DFT results

We ran HSEsol on the CNP2Ti4(11-20) surface [P-3m1] (6.3 Å thin film) (remark: doubtful: it includes the strain energy of another functional's geometry) and found that its surface energy γ is 2.48 J m-2.

When the B2CIr2La(100) surface [I4/mmm] (7.7 Å thin film) is calculated with HSE06 hybrid DFT (remark: doubtful), the E_vac − EF is 3.96 eV.

When the Ru3Ta5(110) surface [P4/mmm] (9.0 Å thin film) is calculated with HISS, the E_vac − EF is 4.56 eV.

When the (110) surface of CsBr2 [I4/mmm] (10.3 Å film) is calculated with MS1, the electron affinity (EA) is 3.07 eV.